Computed values

1. KAuSi<sub>2</sub> (P4/mmm): evGW@r2SCAN calculated minimum direct energy gap 1.778 eV
2. rhombohedral CsNa2RhCl6 (R-3), on the lattice of CsAg2RhCl6: DFT (PBEsol) calculated minimum direct energy gap 2.001 eV